First-principles data

Crystal; Space group; Theory; Result
CdZnSe2; R3m; r2SCAN+rVV10 shifted to the HSE06 gap; "calculated absorption onset energy minus bandgap 0.06 eV; threshold energy for direct absorption of 10 per micrometer 3.25 eV; direct optical absorption coefficient α at λ = 589 nm 3.6 per μm; ideal solar cell efficiency for a 0.5 μm thick absorber with direct absorption only 25.8 %"
La7Zn3N2; Cmmm; DFT-r2SCAN; "lanthanum 5d density of states at the Fermi energy per eV per lanthanum atom 0.83; lanthanum 4f density of states at the Fermi energy per eV per lanthanum atom 0.080; zinc 3d density of states at the Fermi energy per eV per zinc atom 0.011; nitrogen 2p density of states at the Fermi energy per eV per nitrogen atom 0.041"
Sr2CaSbO6; No. 14; DFT-r2SCAN; enthalpy of formation -2.53 eV/atom
Ni6BAs2; No. 189; DFT-r2SCAN; "d_NN(Ni–B) 2.13 angstrom; d_NN(Ni–As) 2.32 angstrom"